compound & symmetry & system & theory & remark & result & measured \\
\hline
ScZrTiAl & P4/nmm & (100) surface, 6.2 Å film & r²SCAN & - & ⟨d_NN⟩ 2.878 Å; distance between the top and bottom atomic planes of the slab 4.500 Å; shortest interatomic distance 2.755 Å & - \\
Rb3AuI2(1 0 0) surface & I4/mmm, tetragonal & 10.2-Å-thick slab & PET-MAD-S 1.6+D3(BJ) (machine-learned potential) & - & surface energy σ 0.3 J m-2 & - \\
CdZn3S3Se & P3m1, trigonal & neutral Cd-on-Zn antisite defect (Cd_Zn) (next to 1 S and 3 Se), 32 atoms per supercell, pure elements as reference & PET-MAD-S 1.6+D3(BJ) (machine-learned potential) & - & defect formation enthalpy ΔH_f 0.6 eV & - \\
Ti7C3N4 & R-3m & B substituting for N (site 2 of 2), 8.33% B & r²SCAN+rVV10 & - & average DOS within approximately ±0.4 eV of the Fermi level 0.294 states/eV per atom & - \\
Ti4RuNi3 & P4/mmm, tetragonal & Mo-for-Ru substitution (Mo_Ru), substituted fraction x = 1/4 & PBEsol & - & energy of substitution 0.8 eV & - \\
Hf2TiGe2 & P4/mbm & (100) surface, 10.3 Å film & SevenNet-l3i5 (machine-learned potential) & - & surface energy σ 1.9 J m-2 & - \\
Al4NPAs2 & Pmm2 & - & GAM & - & ΔH_f 0.2 eV per atom & - \\
HfTa2Nb3C6 & P3m1, trigonal & neutral vacancy on the Ta sublattice (V_Ta) (site 2 of 2), 48 atoms per supercell, pure elements as reference & TM & doubtful: it includes the strain energy of another functional's geometry & defect formation enthalpy ΔH_f 5.1 eV & - \\
MnIrCoAl & F-43m & (110) surface, 10.3 Å film & LDA & - & net spin moment 0.9 Bohr magnetons per atom & - \\
Cs2AgCuBr6(1 0 0) surface & I4/mmm, tetragonal & 3.7-Å-thick slab & HSE06 & - & ionization potential 6.7 eV & - \\
BaPt2Sb2 & C2/m & (110) surface, 19.1 Å film & HSE06 & - & theoretical E_gap 0.0 eV & bulk BaPt2Sb2 (monoclinic variant of CaBe2Ge2 type, C2/m): band gap = 0 eV (a metal, no gap) \\
PtRhNiAl3 & I4/mmm & - & SevenNet-0 (machine-learned potential) & - & B_0 112 GPa & - \\
CdI2 & R-3m, rhombohedral & freestanding sheet, 1L nanosheet & rVV10 & - & conduction-band effective mass 0.48 mₑ & - \\
NiZnGa & P42/mmc & Fe substituting for Ni, 12.5% Fe & PBEsol & - & average DOS within approximately ±0.4 eV of the Fermi level 0.402 states/eV per atom & - \\
K3Ta2BiO9 & P-3m1, trigonal & Hf-for-Ta substitution (Hf_Ta), substituted fraction x = 1/4 & HSE06 & - & theoretical largest spacing between adjacent energy levels near the Fermi level 2.817 eV; theoretical ε(lowest unoccupied) − ε(highest occupied) 0.000 eV; largest single-site spin moment (m_max) 0.157 Bohr magnetons & - \\
MnCr2WO8(0 1 0) surface & Cmmm, orthorhombic & 9.6-Å-thick slab & HSE06 & not the ground state & net spin moment 0.8 Bohr magnetons per atom & - \\
TaTi3Cu3 & P6mm, hexagonal & - & r²SCAN & - & crystal density 8.338 g/cc; ⟨d_NN⟩ 2.537 Å; unit-cell edge length a 4.898 Å; c-axis length 4.939 Å; mean separation ⟨d⟩ between tantalum and its 14 closest neighbors 2.854 Å; mean separation ⟨d⟩ between titanium and its 14 closest neighbors 2.897 Å & - \\
Co7Ag5Cu2 & P3m1 & - & PBEsol+DMFT & - & largest screened d-shell local moment in the paramagnetic phase 1.625 Bohr magnetons; largest unscreened (instantaneous) d-shell local moment 1.870 Bohr magnetons & - \\
Ta2S3(1 1 0) surface & P21/m, monoclinic & 11.4-Å-thick slab & PBEsol & - & average DOS within approximately ±0.2 eV of the Fermi level 0.420 states/eV per atom & - \\
Cd2SSe & R3m & neutral Se vacancy (site 1 of 4), 48-atom cell & HSE06 & - & theoretical largest spacing between adjacent energy levels near the Fermi level 1.668 eV; theoretical ε(lowest unoccupied) − ε(highest occupied) 1.668 eV & - \\
YSc2InN4 & Imma & (110) surface, 9.2 Å film & PBEsol & - & EA 2.7 eV & - \\
NbVMo2 & Fm-3m, cubic & - & HISS+SOC & - & theoretical E_gap 0.0 eV & - \\
In2GaPAs2 & Pm, monoclinic & - & PBEsol & - & B_0 62 GPa & - \\
CaAuZn3 & C2/c, monoclinic & - & PBEsol & - & average DOS within approximately ±0.4 eV of the Fermi level 0.437 states/eV per atom & - \\